Computed values

tetrataenite (FeNi), (1 1 0) facet, film thickness 7.0 Å
functional: mBEEF
remark: doubtful: it includes the strain energy of another functional's geometry
specific surface energy: 2.39 J m⁻²

(11$\bar{2}$0)-oriented Hf$_{2}$ZnN surface (No. 166), film thickness 4.8 Å
functional: DFT-r2SCAN
specific surface energy: 2.08 J m⁻²

Mg2Cd2ZnS5 (Cm), (010) surface, 4.0 Å film
functional: r²SCAN+SOC
remark: doubtful: it includes the strain energy of another functional's geometry
specific surface energy: 0.47 J m⁻²

Fe2PtNi (R-3m), (11-20) surface, 3.9 Å film
functional: MACE-MPA-0 (machine-learned potential)
specific surface energy: 1.99 J m⁻²